Calculated properties

Q: What does r2SCAN + T-matrix and Boltzmann transport give for Al-site Cu in corundum (Al₂O₃) (neutral charge state, spin moment 2 μB, defect density 1×10²⁰ cm⁻³, orientationally averaged) (remark: this method missed its lab check; leaves out scattering by the defect's spin or reorientation)?
A: The lattice thermal conductivity at 200 K is 61.7 W/(m K), the lattice thermal conductivity at 400 K is 24.7 W/(m K) and the lattice thermal conductivity at 600 K is 16.1 W/(m K).

Q: What does r2SCAN + T-matrix and Boltzmann transport give for Ga-site Pd in cubic GaAs ([defect] = 1×10²⁰ cm⁻³, q = -1, ignoring scattering from mobile carriers) (remark: this method missed its lab check on dopants that give free carriers; the defect's scattering is probably a little low; rough, as its electronic state depends on the k-points; rough, as an atom is too loosely held to be harmonic; sensitive to a small gap between the defect's levels)?
A: The lattice thermal conductivity at 200 K is 25.1 W/(m K), the lattice thermal conductivity at 400 K is 15.4 W/(m K) and the lattice thermal conductivity at 600 K is 11.2 W/(m K).

Task: estimate the HSE06 (partly with r2SCAN force constants) + T-matrix and Boltzmann transport result for Al-site Ge in wurtzite AlN (q = -1, defect density 1×10²⁰ cm⁻³, without phonon-carrier scattering, orientational average) (remark: the same calculation in r2SCAN missed its lab check on dopants that give free carriers; the defect's scattering is probably a little low).
Answer: lattice thermal conductivity at 200 K 138 W/(m K), lattice thermal conductivity at 400 K 87.2 W/(m K) and lattice thermal conductivity at 600 K 66.0 W/(m K)

Task: estimate the PBEsol (partly with r2SCAN force constants) + T-matrix and Boltzmann transport result for Al-site Sb in cubic AlP (neutral, defect concentration 1 × 10²⁰ cm⁻³) (remark: the same calculation in r2SCAN missed its lab check; from a small supercell, whose images affect the defect strongly; the force constants are rough).
Answer: lattice thermal conductivity at 200 K 33.8 W/(m K), lattice thermal conductivity at 400 K 21.9 W/(m K) and lattice thermal conductivity at 600 K 16.3 W/(m K)

Task: estimate the HSE06 (partly with r2SCAN force constants) + T-matrix and Boltzmann transport result for interstitial N in 3C-SiC (space group F-43m) (neutral, 1 unpaired electron, 1e20 defects/cm³) (remark: the same calculation in r2SCAN missed its lab check; leaves out scattering by the defect's spin or reorientation; may not be converged in the phonon mesh; from a small supercell, whose images affect the defect strongly).
Answer: lattice thermal conductivity at 200 K 354 W/(m K), lattice thermal conductivity at 400 K 192 W/(m K) and lattice thermal conductivity at 600 K 136 W/(m K)

Task: estimate the r2SCAN + T-matrix and Boltzmann transport result for Ga-site Sc in beta-Ga₂O₃ (space group C2/m) (Ga(oct) site, charge state 0, [defect] = 1 × 10²⁰ cm⁻³, directional average) (remark: this method missed its lab check).
Answer: lattice thermal conductivity at 200 K 30.3 W/(m K), lattice thermal conductivity at 400 K 13.1 W/(m K) and lattice thermal conductivity at 600 K 8.46 W/(m K)

Q: What does PBEsol (partly with r2SCAN force constants) + T-matrix and Boltzmann transport give for Se on N's site in beta-Si3N4 (space group P63/m) (2c (on the threefold axis) N site, charge +1, no free-carrier scattering, 1e20 defects/cm³, averaged over directions) (remark: the same calculation in r2SCAN missed its lab check on dopants that give free carriers; the defect's scattering is probably a little low; this method makes the pure crystal's conductivity far too high)?
A: The lattice thermal conductivity at 200 K is 96.7 W/(m K), the lattice thermal conductivity at 400 K is 57.2 W/(m K) and the lattice thermal conductivity at 600 K is 41.0 W/(m K).

Q: What does r2SCAN + T-matrix and Boltzmann transport give for substitutional N in Si-I (1E20 defects/cm3 of charge -1, N relaxes away from the ideal site, phonon scattering by carriers not included) (remark: this method missed its lab check on dopants that give free carriers)?
A: The lattice thermal conductivity at 200 K is 101 W/(m K), the lattice thermal conductivity at 400 K is 56.1 W/(m K) and the lattice thermal conductivity at 600 K is 40.4 W/(m K).

Task: estimate the HSE06 (partly with r2SCAN force constants) + T-matrix and Boltzmann transport result for Ge-site Mg in zinc-blende GeSi (space group F-43m) (ordered host lattice, charge-neutral defect with 2 unpaired electron spins, N_defect = 1 x 10^20 cm^-3) (remark: the same calculation in r2SCAN missed its lab check; leaves out scattering by the defect's spin or reorientation; the change in the bonds probably reaches beyond the atoms calculated; rough, as its electronic state depends on the k-points; the real, disordered material conducts heat much less well).
Answer: lattice thermal conductivity at 200 K 61.2 W/(m K), lattice thermal conductivity at 400 K 37.3 W/(m K) and lattice thermal conductivity at 600 K 28.6 W/(m K)

Task: estimate the r2SCAN + T-matrix and Boltzmann transport result for interstitial F in zinc-blende InP (space group F-43m) (charge -1, no free-carrier scattering, 1e20 defects/cm³) (remark: this method missed its lab check on dopants that give free carriers; the defect's scattering is probably a little low).
Answer: lattice thermal conductivity at 200 K 49.6 W/(m K), lattice thermal conductivity at 400 K 27.0 W/(m K) and lattice thermal conductivity at 600 K 17.8 W/(m K)

Q: What does HSE06 (partly with r2SCAN force constants) + T-matrix and Boltzmann transport give for Be-site C in wurtzite BeO (space group P6₃mc) (q = -4, C relaxed into a vacancy–C_i-like complex, phonon–electron scattering omitted, n_def = 1 × 10^20 cm^-3, directional avg.) (remark: the same calculation in r2SCAN missed its lab check on dopants that give free carriers; the defect's scattering is probably a little low)?
A: The lattice thermal conductivity at 200 K is 121 W/(m K), the lattice thermal conductivity at 400 K is 84.2 W/(m K) and the lattice thermal conductivity at 600 K is 68.6 W/(m K).

Q: What does r2SCAN + T-matrix and Boltzmann transport give for In-site Li in ZB InAs ([defect] = 1×10²⁰ cm⁻³, q = -2, ignoring scattering from mobile carriers) (remark: this method missed its lab check on dopants that give free carriers; the defect's scattering is probably a little low; the change in the bonds probably reaches beyond the atoms calculated; the host's gap nearly or wholly closes in this functional)?
A: The lattice thermal conductivity at 200 K is 17.2 W/(m K), the lattice thermal conductivity at 400 K is 9.98 W/(m K) and the lattice thermal conductivity at 600 K is 6.95 W/(m K).

Task: estimate the PBEsol (partly with r2SCAN force constants) + T-matrix and Boltzmann transport result for O-site P in rock-salt MgO ([defect] = 1×10²⁰ cm⁻³, q = -1, ignoring scattering from mobile carriers) (remark: the same calculation in r2SCAN missed its lab check on dopants that give free carriers; the defect's scattering is probably a little low).
Answer: lattice thermal conductivity at 200 K 55.5 W/(m K), lattice thermal conductivity at 400 K 29.4 W/(m K) and lattice thermal conductivity at 600 K 19.9 W/(m K)

Task: estimate the PBEsol (partly with r2SCAN force constants) + T-matrix and Boltzmann transport result for Al-site Zn in B3 AlAs ([defect] = 1×10²⁰ cm⁻³, q = -1, ignoring scattering from mobile carriers) (remark: the same calculation in r2SCAN missed its lab check on dopants that give free carriers; the defect's scattering is probably a little low).
Answer: lattice thermal conductivity at 200 K 61.7 W/(m K), lattice thermal conductivity at 400 K 32.3 W/(m K) and lattice thermal conductivity at 600 K 21.5 W/(m K)

Task: estimate the HSE06 (partly with r2SCAN force constants) + T-matrix and Boltzmann transport result for a Li interstitial defect in diamond-cubic Ge ([defect] = 1×10²⁰ cm⁻³, q = +1, ignoring scattering from mobile carriers) (remark: the same calculation in r2SCAN missed its lab check on dopants that give free carriers).
Answer: lattice thermal conductivity at 200 K 91.6 W/(m K), lattice thermal conductivity at 400 K 44.4 W/(m K) and lattice thermal conductivity at 600 K 29.0 W/(m K)

Q: What does PBEsol (partly with r2SCAN force constants) + T-matrix and Boltzmann transport give for substitutional Ag in C (space group Fd-3m) (charge state 0, 3 unpaired spins, defect concentration 1e20 cm⁻³) (remark: the same calculation in r2SCAN missed its lab check; leaves out scattering by the defect's spin or reorientation; from a small supercell, whose images affect the defect strongly)?
A: The lattice thermal conductivity at 200 K is 680 W/(m K), the lattice thermal conductivity at 400 K is 475 W/(m K) and the lattice thermal conductivity at 600 K is 417 W/(m K).

Task: estimate the PBEsol (partly with r2SCAN force constants) + T-matrix and Boltzmann transport result for interstitial P in BN (space group F-43m) (charge +1, no free-carrier scattering, 1e20 defects/cm³) (remark: the same calculation in r2SCAN missed its lab check on dopants that give free carriers; the defect's scattering is probably a little low).
Answer: lattice thermal conductivity at 200 K 359 W/(m K), lattice thermal conductivity at 400 K 224 W/(m K) and lattice thermal conductivity at 600 K 200 W/(m K)

Task: estimate the HSE06 (partly with r2SCAN force constants) + T-matrix and Boltzmann transport result for Zr on Ga's site in wurtzite GaN (space group P63mc) (charge +1, no free-carrier scattering, 1e20 defects/cm³, averaged over directions) (remark: the same calculation in r2SCAN missed its lab check on dopants that give free carriers; the defect's scattering is probably a little low; from a small supercell, whose images affect the defect strongly).
Answer: lattice thermal conductivity at 200 K 225 W/(m K), lattice thermal conductivity at 400 K 118 W/(m K) and lattice thermal conductivity at 600 K 81.5 W/(m K)

Q: What does PBEsol (partly with r2SCAN force constants) + T-matrix and Boltzmann transport give for O-site N in cubic In₂O₃ (q = +3, spin moment 2 μB, N relaxed off-site, defect density 1e20 cm⁻³, without phonon-carrier scattering) (remark: the same calculation in r2SCAN missed its lab check on dopants that give free carriers; the defect's scattering is probably a little low; leaves out scattering by the defect's spin or reorientation; rough, as an atom is too loosely held to be harmonic)?
A: The lattice thermal conductivity at 200 K is 10.2 W/(m K), the lattice thermal conductivity at 400 K is 6.06 W/(m K) and the lattice thermal conductivity at 600 K is 4.53 W/(m K).

Q: What does r2SCAN + T-matrix and Boltzmann transport give for Sn on Sb's site in AlSb (space group F-43m) (charge -1, no free-carrier scattering, 1e20 defects/cm³) (remark: this method missed its lab check on dopants that give free carriers; the defect's scattering is probably a little low; the change in the bonds probably reaches beyond the atoms calculated)?
A: The lattice thermal conductivity at 200 K is 80.8 W/(m K), the lattice thermal conductivity at 400 K is 38.2 W/(m K) and the lattice thermal conductivity at 600 K is 23.5 W/(m K).

Q: What does HSE06 (partly with r2SCAN force constants) + T-matrix and Boltzmann transport give for F on P's site in zinc-blende GaP (space group F-43m) (charge +2, F relaxed off the site, no free-carrier scattering, 1e20 defects/cm³) (remark: the same calculation in r2SCAN missed its lab check on dopants that give free carriers; the defect's scattering is probably a little low)?
A: The lattice thermal conductivity at 200 K is 42.4 W/(m K), the lattice thermal conductivity at 400 K is 24.8 W/(m K) and the lattice thermal conductivity at 600 K is 18.3 W/(m K).

Q: What does PBEsol (partly with r2SCAN force constants) + T-matrix and Boltzmann transport give for Ge-site Hf in rutile GeO₂ (defect charge q = 0, n_def = 1 × 10^20 cm^-3, orientation-averaged) (remark: the same calculation in r2SCAN missed its lab check)?
A: The lattice thermal conductivity at 200 K is 48.3 W/(m K), the lattice thermal conductivity at 400 K is 24.7 W/(m K) and the lattice thermal conductivity at 600 K is 16.7 W/(m K).

Q: What does r2SCAN + T-matrix and Boltzmann transport give for As-site Se in zinc-blende BAs ([defect] = 1×10²⁰ cm⁻³, q = +1, ignoring scattering from mobile carriers) (remark: this method missed its lab check on dopants that give free carriers)?
A: The lattice thermal conductivity at 200 K is 931 W/(m K), the lattice thermal conductivity at 400 K is 541 W/(m K) and the lattice thermal conductivity at 600 K is 338 W/(m K).

Task: estimate the PBEsol (partly with r2SCAN force constants) + T-matrix and Boltzmann transport result for a H interstitial defect in zinc-blende BP (space group F-43m) ([defect] = 1×10²⁰ cm⁻³, q = -1, ignoring scattering from mobile carriers) (remark: the same calculation in r2SCAN missed its lab check on dopants that give free carriers; from a small supercell, whose images affect the defect strongly).
Answer: lattice thermal conductivity at 200 K 570 W/(m K), lattice thermal conductivity at 400 K 227 W/(m K) and lattice thermal conductivity at 600 K 148 W/(m K)

Task: estimate the PBEsol (partly with r2SCAN force constants) + T-matrix and Boltzmann transport result for Sn-site Sb in cassiterite (SnO₂) (q = +1, defect density 1×10²⁰ cm⁻³, without phonon-carrier scattering, orientational average) (remark: the same calculation in r2SCAN missed its lab check on dopants that give free carriers; the defect's scattering is probably a little low).
Answer: lattice thermal conductivity at 200 K 60.6 W/(m K), lattice thermal conductivity at 400 K 26.2 W/(m K) and lattice thermal conductivity at 600 K 16.5 W/(m K)

Q: What does HSE06 (partly with r2SCAN force constants) + T-matrix and Boltzmann transport give for O-site P in monoclinic HfO₂ (O site with CN = 3, charge q = +5, P off-site after optimization, akin to a close interstitial–vacancy pair, carrier scattering excluded, defect conc. 1E20/cm³, directional avg.) (remark: the same calculation in r2SCAN missed its lab check on dopants that give free carriers; the defect's scattering is probably a little low; the host's anharmonic force constants fit less well than usual)?
A: The lattice thermal conductivity at 200 K is 12.1 W/(m K), the lattice thermal conductivity at 400 K is 7.11 W/(m K) and the lattice thermal conductivity at 600 K is 5.24 W/(m K).

Task: estimate the PBEsol (partly with r2SCAN force constants) + T-matrix and Boltzmann transport result for Ga-site B in cubic GaSb (neutral, defect concentration 1 × 10²⁰ cm⁻³) (remark: the same calculation in r2SCAN missed its lab check; the host's gap nearly or wholly closes in this functional).
Answer: lattice thermal conductivity at 200 K 30.3 W/(m K), lattice thermal conductivity at 400 K 15.7 W/(m K) and lattice thermal conductivity at 600 K 10.1 W/(m K)

Task: estimate the HSE06 (partly with r2SCAN force constants) + T-matrix and Boltzmann transport result for Zn-site B in zinc-blende ZnSe (space group F-43m) ([defect] = 1×10²⁰ cm⁻³, q = +1, ignoring scattering from mobile carriers) (remark: the same calculation in r2SCAN missed its lab check on dopants that give free carriers; the defect's scattering is probably a little low).
Answer: lattice thermal conductivity at 200 K 20.2 W/(m K), lattice thermal conductivity at 400 K 10.4 W/(m K) and lattice thermal conductivity at 600 K 6.69 W/(m K)

Task: estimate the PBEsol (partly with r2SCAN force constants) + T-matrix and Boltzmann transport result for the oxygen monovacancy (V_O) in ZnInGaO₄ (space group R3m) (direction-averaged, ordered crystal model, O site in a 1 Ga/3 Zn coordination shell, defect charge q = +2, N_def = 1×10^20 cm^-3, phonon-electron scattering omitted) (remark: the same calculation in r2SCAN missed its lab check on dopants that give free carriers; the defect's scattering is probably a little low; the real, disordered material conducts heat much less well; a lower structure may have been missed; this charge state may not be the stable one).
Answer: lattice thermal conductivity at 200 K 26.8 W/(m K), lattice thermal conductivity at 400 K 12.8 W/(m K) and lattice thermal conductivity at 600 K 8.51 W/(m K)

Task: estimate the PBEsol (partly with r2SCAN force constants) + T-matrix and Boltzmann transport result for Zr-site C in m-ZrO₂ (neutral, off-site C, vacancy–interstitial-like, defect concentration 1×10²⁰ cm⁻³, directionally averaged) (remark: the same calculation in r2SCAN missed its lab check; the host's anharmonic force constants fit less well than usual).
Answer: lattice thermal conductivity at 200 K 11.3 W/(m K), lattice thermal conductivity at 400 K 6.46 W/(m K) and lattice thermal conductivity at 600 K 4.75 W/(m K)

Q: What does PBEsol (partly with r2SCAN force constants) + T-matrix and Boltzmann transport give for a vacancy on O's site in wurtzite ZnO (space group P63mc) (neutral, 1e20 defects/cm³, averaged over directions) (remark: the same calculation in r2SCAN missed its lab check; a lower structure may have been missed; this charge state may not be the stable one)?
A: The lattice thermal conductivity at 200 K is 49.2 W/(m K), the lattice thermal conductivity at 400 K is 24.1 W/(m K) and the lattice thermal conductivity at 600 K is 15.4 W/(m K).